{"compound": "Sb5 cluster on H-terminated Si(111) (one H per top Si atom)", "system": "best structure from the search, no reaction with the substrate", "method": "GGA-PBEsol", "remark": "the same calculation in r2SCAN+rVV10 missed its lab check; rests on an intact structure that is metastable against reacting with the surface", "Eb/n relative to isolated adatoms (positive = attractive) [eV]": 2.37, "energy to remove one atom from the cluster as an isolated adatom [eV]": 1.76, "Eb = (E_slab + n E_atom − E_cluster/slab)/n [eV]": 2.51, "E_frag (3 + 2 atoms, fragments adsorbed) [eV]": 2.55}
{"compound": "a 6-atom Cu cluster on α-cristobalite SiO2(101) with 4.9 F per nm²", "system": "lowest form found, unreacted with the surface", "method": "GGA-PBEsol", "remark": "the same calculation in r2SCAN+rVV10 missed its lab check", "Eb/n relative to isolated adatoms (positive = attractive) [eV]": 2.11, "energy per atom relative to the bulk metal [eV]": 1.88, "Eb = (E_slab + n E_atom − E_cluster/slab)/n [eV]": 2.19, "E_frag (4 + 2 atoms, fragments adsorbed) [eV]": 2.75, "E_frag (3 + 3 atoms, fragments adsorbed) [eV]": 3.86}
{"compound": "3-atom Ru nanocluster on β-Si3N4(10-10) whose surface holds 4.5 NH2 and 4.5 NH per nm²", "system": "best structure from the search, no reaction with the substrate", "method": "GGA-PBEsol", "remark": "the same calculation in r2SCAN+rVV10 missed its lab check; may include a change of the surface itself; rests on an intact structure that is metastable against reacting with the surface", "Eb/n relative to isolated adatoms (positive = attractive) [eV]": 1.07, "energy to remove one atom from the cluster as an isolated adatom [eV]": 2.31, "energy per atom relative to the bulk metal [eV]": 3.84, "Eb = (E_slab + n E_atom − E_cluster/slab)/n [eV]": 3.93}
{"compound": "supported Ag_5 cluster on bare c-TaN(100) with a distorted substrate", "system": "best structure from the search, no reaction with the substrate", "method": "RPBE", "remark": "the same calculation in r2SCAN+rVV10 missed its lab check; a larger cell may hold a lower, longer shape; a soft, vacancy-free slab, unlike the real crystal", "Eb/n relative to isolated adatoms (positive = attractive) [eV]": 0.23, "energy to remove one atom from the cluster as an isolated adatom [eV]": 0.38, "energy per atom relative to the bulk metal [eV]": 0.47, "Eb = (E_slab + n E_atom − E_cluster/slab)/n [eV]": 1.55, "E_frag (3 + 2 atoms, fragments adsorbed) [eV]": 0.50}